Computed values

DFT-PBEsol gives Zn/Sn co-substituted GaN in the layered hexagonal phase, kept flat, with cation-site fractions of 4.17% and 4.17%, respectively (0 GPa, Ga₄₄Zn₂Sn₂N₄₈ quasirandom supercell, single configuration) (remark: not checked against measurements) a relative energy (wurtzite phase = 0) of 441.9 meV per formula unit.